First-principles data

hexagonal Mg2PtSi [P63/mmc, No. 194] / r2SCAN / bulk modulus 109 GPa
triclinic Pd2Ir2S5 [P1, No. 1] / r²SCAN+rVV10 / net moment 0.00 μB per atom